formula, space group, system, theory, remark, electron effective mass m* [m0]
Pb2ZrO2Se2, I4/mmm, -, PBEsol, -, 0.26
Ba2VInAl2S8, P-42m, -, r2SCAN+rVV10, doubtful, 3.42
rhombohedral Al6Si5, "R-3c, rhombohedral", pressure: 15 GPa, PBEsol, doubtful: the gap is so narrow that the bands may be inverted, 0.20
monoclinic ZrCu2Tl2Se4, "C2/m, monoclinic", -, r2SCAN, doubtful: the gap is so narrow that the bands may be inverted, 0.34